Simulation summary

Compound; Symmetry; System; Functional; Result
rhombohedral Zn₃CdMg₂O₆; R3; +1.2% uniaxial strain along [0001]; DFT-PBEsol; minimum optical phonon frequency ω_min at the Γ point (imaginary modes negative) 79.26 cm⁻¹
Bi2InSbS6; -; sheet; PBE+D4; hole eff. mass (directional harmonic avg.) 1.016 m_e